Computed values

Crystal & Symmetry & Functional & Result \\
\hline
KTlGeCl$_5$Br & Imm2 & MVS & electron effective mass 0.51 mₑ \\
Hf3TiCN3 & Pm-3m & PBEsol & calculated electronic band gap 0.00 eV \\